r²SCAN gives Nb2Co3Si in P63/mmc (remark: the magnetic order is undecided) a maximum local magnetic moment of 0.64 Bohr magnetons, a μ$_{0M}$ of 0.00 T, a magnitude of the spin polarization at the Fermi level of 0.00 % and an energy advantage of parallel spin alignment over the best alternative arrangement of -3 meV per magnetic atom.